First-principles data

Formula, Symmetry, Method, Result
ZrHg, "P4/mmm, no. 123", r²SCAN, nearest neighbours (Zr–Hg) 3.08 Å
TaMn2B4, "Immm, no. 71", r²SCAN, nearest neighbours (B–B) 1.79 Å; nearest neighbours (Mn–B) 2.16 Å; nearest neighbours (Ta–B) 2.37 Å